Computed values

At the r²SCAN level, Al2Mn2YC (P4/mmm, tetragonal) shows a Drude plasma frequency of 2.67 eV, a square root of the mean-square Fermi velocity of 3.40 ×10⁵ m/s, a bulk resistivity × electron mean free path of 25.9 ×10⁻¹⁶ Ω m², a lowest plasma frequency ωp of 2.59 eV, a largest principal plasma frequency of 2.71 eV and a ρλ product along the best axis of 25.5 ×10⁻¹⁶ Ω m².
According to r²SCAN, ordered IrGa0.5Al1.5 (Pmc2_1, orthorhombic) has a ρλ along the worst axis of 32.6 ×10⁻¹⁶ Ω m².
At the HSE06 level, OsSrLi2Cl8 (P-1, triclinic) shows a calculated VBM–CBM gap of 1.9 eV.
According to r²SCAN, 237Np Mössbauer spectroscopy of NpIn2LiBr6 (P2_1/c, monoclinic) has a Np Mössbauer isomer shift with respect to NpAl2 of 29 mm/s.
According to r²SCAN+U, CrMgCaNaSi4O12 (C2, monoclinic) has an E_hull of 0.0 meV/atom and a D_calc of 3.43 g/cm³.
At the r²SCAN level, YZr6Sn4 (R-3m) shows an average interband contribution to Im(ε) in the 800–2500 nm range of 36.
According to r²SCAN, AgPd7As2 (I4/mmm, tetragonal) has a 4p-projected electron count per As site in the occupied bands of 3.4 and an occupied As 4p band center relative to the Fermi level of -5.15 eV.
According to r²SCAN, Zn5RhLa6 (Immm, orthorhombic) has a real part of the dielectric function at 633 nm of -2.4 and an imaginary part of the dielectric constant at a wavelength of 633 nm of 21.
According to r²SCAN, In5Zn2Ti4 (P2/m, monoclinic) has a formation energy per atom of -0.2 eV atom⁻¹.
At the r²SCAN+U level, SnCoK2O4 (I-4, tetragonal) shows a mh* (ab plane) of 3.5 m₀.
According to r²SCAN, Ir6Sc2C (Fm-3m, cubic) has a mean Bader atomic volume of scandium of 9.0 Å3, a mean Bader atomic volume of iridium of 17.1 Å3 and a mean Bader atomic volume of carbon of 6.5 Å3.
According to r²SCAN, Fe2Pt9Ga (P4/mmm) has a maximum integrated spin magnetization within an atomic sphere of 3.62 Bohr magnetons.
At the r²SCAN level, La4RhPtAu2 (P2/m) shows a Drude plasma frequency of 3.70 eV, a square root of the mean-square Fermi velocity of 5.17 ×10⁵ m/s, a bulk resistivity × electron mean free path of 19.9 ×10⁻¹⁶ Ω m², a lowest plasma frequency ωp of 3.42 eV, a largest principal plasma frequency of 4.08 eV and a ρλ product along the best axis of 16.6 ×10⁻¹⁶ Ω m².
At the r²SCAN level, Ce2LaLi3S6 (C2/m, monoclinic) shows an E_hull of 48 meV/atom, an E_coh of 4.92 eV atom⁻¹ and a D_calc of 3.83 g/cm³.
According to r²SCAN, sodium zinc antimonide (P4/nmm, tetragonal) has an asymmetry parameter η of the Sb EFG tensor of 0.00, a size of the Sb NMR quadrupolar coupling CQ of 9.11 MHz and a highest NQR transition frequency for Sb of 2.73 MHz.
According to r²SCAN+rVV10, TcNbS4 (Pm, monoclinic) has an E_hull of 0.0 meV/atom, an E_coh of 5.34 eV atom⁻¹ and a D_calc of 4.82 g/cm³.
At the r²SCAN+rVV10 level, C10H10N4O8U (P-1, triclinic) shows an E_hull of 213 meV/atom, an E_coh of 5.22 eV atom⁻¹, a D_calc of 2.66 g/cm³ and an E_form (SOC) of -0.721 eV atom⁻¹.
According to r²SCAN, BiTb2O2 (I4/mmm, tetragonal) has a formation energy per atom of -3.0 eV atom⁻¹.
At the r²SCAN level, Pd5YCaSi2 (P4/mmm, tetragonal) shows an interband part of Im ε(ω) at a photon energy of 0.5 eV of 64, an interband part of Im ε(ω) at a photon energy of 0.75 eV of 43, an interband part of Im ε(ω) at a photon energy of 1 eV of 31, an interband part of Im ε(ω) at a photon energy of 1.25 eV of 29, an interband part of Im ε(ω) at a photon energy of 1.5 eV of 25 and an interband part of Im ε(ω) at a photon energy of 2 eV of 16.
According to r²SCAN, Ti2PtGa (P4/mmm) has a formation energy per atom of -0.7 eV atom⁻¹.
At the r²SCAN level, ScRu5Al4 (P4/mmm) shows a 450 nm reflectance of 37 %, a 550 nm reflectance of 31 %, a 633 nm reflectance of 48 % and a 650 nm reflectance of 56 %.
According to r²SCAN, MnNi4Ga (C2/m) has a d(log moment)/d(log volume) of 0.89 and a B of 182 GPa.
According to r²SCAN, TiNa4S4 (P-42_1c, tetragonal) has a me* (DOS) of 2.8 m₀, an effective density of states in the conduction band at 300 K of 1.2e+20 cm^-3, a gap to the next-higher conduction band of 0.06 eV, a mh* of 2.1 m₀, a hole density-of-states effective mass of 3.9 m₀ and an effective density of states for holes at T = 300 K of 1.9e+20 cm^-3.
According to r²SCAN, Rh4Hf3 (R-3, rhombohedral) has a wavelength of the dip in reflectivity of 440 nm and a reflectance at the dip minimum of 44 %.